Simulation summary

[PET-OMat-S (machine-learned potential)] wolframite-type magnesium molybdate, -2.4% biaxial strain in the (001) plane: energy relative to the unstrained cell = 9.582 meV/atom, mean in-plane stress, positive in tension = -6.000 GPa
[HSE12] Fr2WOCl5 [I4mm, No. 107], +2% biaxial strain in the (001) plane: energy relative to the unstrained cell = 1.185 meV/atom, mean in-plane stress, positive in tension = 0.230 GPa
[N12] Cd4MgZnSe5Te [Cm, No. 8], -3% biaxial strain in the (001) plane, other dimensions held: energy relative to the unstrained cell = 19.50 meV/atom, mean in-plane stress, positive in tension = -3.635 GPa
[PBEsol] NaAcSbH [P-6m2, No. 187], +2% uniaxial strain along [0001]: energy relative to the unstrained cell = 2.329 meV/atom, uniaxial stress, positive in tension = 1.615 GPa